Sc4Sb2PS (#65) was studied in LDA (remark: doubtful: it includes the strain energy of another functional's geometry), where its mixing enthalpy with respect to Cmmm Sc4Sb3S and Cmmm Sc4P3S equals 94.14 meV atom⁻¹.